First-principles data

Q: What does GGA-PBEsol give for tetragonal BaMgTe2 (P4/mmm) (remark: doubtful: the cell and its end members may not have kept one structure)?
A: The energy of mixing from BaTe and MgTe in the Fm-3m structure is 230.8 meV/atom.